First-principles data

Task: estimate the PBEsol result for C_i^{0} in PtRu2Ta in P4/mmm (32 atoms/cell).
Answer: electronic DOS in a window of about ±0.4 eV centered on the Fermi energy 0.579 states/eV per atom

Q: What does PET-OMat-S (machine-learned potential) give for Cd_Mg in antifluorite Mg2C (on 1 of 32 sublattice sites)?
A: The energy of substitution is 1.16 eV.

Q: What does r²SCAN+rVV10 give for Cu6NiSc2 in C2/m?
A: The formation energy from the elements is -0.15 eV per atom.

Task: estimate the PBEsol+DMFT result for a two-dimensional (2D) nanosheet of MoAg2Br6 in R-3 (1 ML).
Answer: calculated bandgap 0.00 eV

Task: estimate the PBEsol result for a CuNi2Ru2(110) slab in I4/mmm (7.4 Å slab).
Answer: surface formation energy 2.81 J/m²

Task: estimate the PBEsol result for Li_Ga (4-fold site) in SnGa3Ni4Sr2 in C222 (on 1 of 9 sublattice sites).
Answer: electronic DOS in a window of about ±0.4 eV centered on the Fermi energy 0.615 states/eV per atom

Task: estimate the HSE06 result for Fe_Hg in HgTe in F-43m (on 1 of 16 sublattice sites).
Answer: M_tot per cell 4 μ_B and largest local spin magnetic moment μ_spin 3.636 μ_B

Task: estimate the BEEF-vdW result for InFe7C2 in Fm-3m.
Answer: magnetic moment 1.50 μ_B/atom